compound	functional	remark	minimum energy thermochemically required for the reaction at 0 K [eV]
gas-phase dissociative ionization e⁻ + MnMe → Mn + CH3⁺ + 2 e⁻	r2SCAN-D4//ωB97X-D3(BJ)	not checked against measurements; a ground state's spin is unsure	11.82
electron-induced dipolar dissociation of gaseous HfF₂ into F⁻ and HfF⁺	B2GP-PLYP-D3(BJ)//ωB97X-D3(BJ)	not checked against measurements; the spin-orbit correction may lower a closed shell slightly too much	10.55